Simulation summary

At the PBEsol level, Co₃CuAl₄ in P2/m, No. 10 (+1.2% uniaxial deformation along [001]) shows a density of states within about 0.2 eV of the Fermi energy of 0.554 states/eV per atom, an energy difference ΔE with respect to the unstrained lattice of 1.202 meV per atom and an applied uniaxial stress (σ > 0 for tension) of 2.961 GPa.
According to TPSS, Hf2TiSiO8 in P2/m (remark: doubtful: it includes the strain energy of another functional's geometry) has a formation enthalpy of -3.1 eV/atom.
According to GAM, Mg4STe3 in P3m1 has an electron effective mass of 0.23 m0.
According to vdW-DF3-opt1, SnTi₃S₈ in R3̄m, No. 166 has a density of states within about 0.4 eV of the Fermi energy of 0.194 states/eV per atom.
According to HSE06, V₂Ti₂O₇ in Fd3̄m, No. 227 has a net magnetization of 0.4 Bohr magnetons per atom.
At the CAM-B3LYP level, Cd₂Be₄Se₃Te₃ in P3m1, No. 156 (+0.8% isotropic strain within the (0001) plane) shows a theoretical bandgap energy of 4.0 eV.
According to rMS-RPBEl, SrCdCu4O6 in Pmm2 (remark: doubtful: it includes the strain energy of another functional's geometry) has a formation enthalpy of -0.8 eV/atom.
At the PBEsol level, beryllium selenide (BeSe) in P6₃/mmc, No. 194 (at a pressure of 2 GPa) shows a directionally averaged hole effective mass (harmonic mean) of 0.386 m0.
According to evGW@r2SCAN, BaSrO4 in C2/m has a theoretical minimum direct energy gap of 6.354 eV and a median ħω of optical transitions of 13.85 eV.
According to HSE06+D3(BJ), Ge6H16O4P2 in P-1 (remark: doubtful) has an electron effective mass of 0.61 m0.
At the r2SCAN level, tungsten trioxide (WO₃) in P6/mmm, No. 191 shows a formation enthalpy of -1.9 eV/atom. Experimentally, WO3 (yellow, P21/c) has a formation enthalpy of -840 kJ/mol (298 K).
At the rVV10 level, C₄₂H₂₄N₁₆S₂ in P1̄, No. 2 shows a lowest q = 0 optical phonon frequency ν_opt (minus sign if imaginary) of 37.76 cm-1.
At the r2SCAN level, Ga₆AsP₅ in C222, No. 21 (+0.8% uniaxial deformation along [010]) shows an energy difference ΔE with respect to the unstrained lattice of 0.405 meV per atom and an applied uniaxial stress (σ > 0 for tension) of 0.823 GPa.
According to HSE06, Cr₄CoNiB₄ in Pmmm, No. 47 has a density of states within about 0.2 eV of the Fermi energy of 0.340 states/eV per atom.
According to PBEsol, Ba₂Ag₂TiSe₄S in Cm, No. 8 has a density of states within about 0.2 eV of the Fermi energy of 0.133 states/eV per atom.
According to LDA, Sn₂Pb₂SeTe₃ in Cmmm, No. 65 (remark: doubtful: it includes the strain energy of another functional's geometry) has a formation enthalpy of -0.3 eV/atom.
According to vdW-DF-C09, Ag₂Cu₅ in R3̄m, No. 166 has a density of states within about 0.2 eV of the Fermi energy of 0.281 states/eV per atom.
According to MS0, TiW₃ in Immm, No. 71 has a density of states within about 0.2 eV of the Fermi energy of 0.718 states/eV per atom and a mean carrier speed at the Fermi energy of 4.507 10⁵ m/s.
According to PBEsol, Hg₂Zn₄SSe₅ in Cm, No. 8 has an atomic volume of 24 A^3/atom.
According to PBEsol, FeSnAl in I4mm, No. 107 has a net magnetization of 0.3 Bohr magnetons per atom.
According to optB88-vdW, manganese disulfide (MnS₂) in P6₃mc, No. 186 (under biaxial strain of -3.6% in the (0001) plane, other dimensions fixed) has a net magnetization of 0.8 Bohr magnetons per atom.
According to PBEsol, NaAlS₂ in P3̄m1, No. 164 has a C33 of 117.6 GPa, a C44 of 28.95 GPa, a Poisson's ratio from the Hill-averaged bulk and shear moduli of 0.241, a polycrystalline longitudinal sound velocity of 6.612 km/s, a v_t (polycrystal) of 3.860 km/s and a Debye characteristic temperature from elastic data of 487.8 K.
According to HSE06, Hf2MoC2N in Imm2 has an atomic volume of 11 A^3/atom.
At the AM05 level, BaAlBr₆ in Fm3̄m, No. 225 shows a lowest q = 0 optical phonon frequency ν_opt (minus sign if imaginary) of -25.12 cm-1.